Computed values

PBE run on Mg₁₀Al₃In (Cm) finished: average distance d_avg from In to the 10 nearest atoms = 3.050 Å, average distance d_avg from Al to the 10 nearest atoms = 2.984 Å